* AlTa3C2 (space group P63/mmc, No. 194), +1.2% biaxial strain in the (0001) plane: LAK density of states within about 0.4 eV of the Fermi energy 0.185 states/eV per atom
* Sn2S3Se (space group P3m1, No. 156), +1% biaxial strain in the (0001) plane: GW (G0W0@PBE) calculated minimum direct band gap 1.743 eV
* AlGaYN3 (space group Imm2, No. 44), on the lattice of InGaAlN3: GGA-PBEsol reciprocal of the direction-averaged inverse hole effective mass 0.566 mₑ
* BiSbS3, ultrathin sheet: PBE0@PBE (remark: doubtful) IP 6.9 eV
* Ti2Ru (space group Fm-3m, No. 225): GGA-PBE density of states within about 0.2 eV of the Fermi energy 1.524 states/eV per atom
* TaMoSe4, sheet, +1% uniaxial strain in its plane, at right angles to a shortest lattice vector: r²SCAN density of states within about 0.2 eV of the Fermi energy 0.496 states/eV per atom, strain-induced change in total energy 0.929 meV atom⁻¹, 2D uniaxial stress σ (positive in tension) 0.995 N/m
* WMoO6 (space group P21), +0.75% uniaxial strain along [100]: r²SCAN average volume per atom 14 Å³/atom
* BiSbO4 (space group Cmmm, No. 65), +2.4% uniaxial strain along [001], other dimensions held: GW (G0W0@PBE) calculated bandgap 1.5 eV
* antifluorite Mg2Ge (space group Fm-3m, No. 225), at 1.5 GPa: r2SCAN+rVV10 me* 0.24 mₑ [expt.: Mg2Ge (Fm-3m) at ambient pressure: electron mass 0.18 m_e (density-of-states)]
* Sn2SrNaO6 (space group Cmmm, No. 65), on the lattice of NaSrNb2O6: r²SCAN (remark: doubtful) density of states within about 0.2 eV of the Fermi energy 0.572 states/eV per atom
* AgAl (space group R-3m): GGA-PBEsol softest optical mode frequency at q = 0 (negative if unstable) 132.4 cm⁻¹
* ScInSi2O7 (space group C2): GGA-PBEsol unit cell dimension a 6.572 Å, lattice parameter b 8.582 Å, lattice parameter c 4.727 Å, crystal density 4.187 g/cm³, average nearest-neighbor distance 1.726 Å
* BiAuTe2O8 (space group P2, No. 3): GGA-PBEsol (remark: doubtful: the cell's symmetry or starting geometry may have kept it from a lower structure) unit cell dimension a 5.206 Å, lattice parameter b 6.600 Å, lattice parameter c 5.377 Å, crystal density 7.239 g/cm³, average nearest-neighbor distance 1.965 Å, cell angle beta (conventional cell) 101.5 deg
* SrZn2 (space group Cmmm): PBE+D3(BJ) (remark: doubtful: it includes the strain energy of another functional's geometry) E_form -0.2 eV/atom
* Ni3PtPd3Fe (space group P-4m2, No. 115), on the lattice of FeCo3PtNi3: GGA-PBEsol magnetic moment per atom 0.7 μB/atom
* La2MnAlO6 (space group P4/mmm): CHGNet 0.3.0 (machine-learned potential) bulk modulus B 183 GPa